DFT results

Sr2MgWO6 (P4/mbm) by DFT (r2SCAN) (remark: doubtful: it includes the strain energy of another functional's geometry) -> E − E(I4/m ordering) 198.2 meV per atom